Simulation summary

The Pt_{Si}–C_{i} pair in diamond cubic Si (Fd-3m, #227) (charge -1, spin 1/2, about Cs symmetry, nucleus: Si with 4 Si at 2.34 to 2.36 Å, 5.27 Å from the atom with the most spin, mean of 2 alike) was studied in PBEsol on HSE06 geometries (remark: another electronic state than HSE06's; the isotropic part lacks core polarization), where its ²⁹Si a_iso equals -1.59 MHz and its ²⁹Si anisotropic hyperfine parameter b (with A∥ = a + 2b) equals -0.80 MHz. Co_{Si} in 4H-SiC (4H polytype, charge 0, spin 1/2, on the hexagonal site of Si, about Cs symmetry, nucleus: Si with 4 C at 1.88 to 1.90 Å, 3.06 Å from the atom with the most spin, mean of 4 alike) was studied in PBEsol on HSE06 geometries (remark: may be spin-contaminated; the isotropic part lacks core polarization), where its ²⁹Si a_iso equals -2.99 MHz and its ²⁹Si anisotropic hyperfine parameter b (with A∥ = a + 2b) equals -0.40 MHz.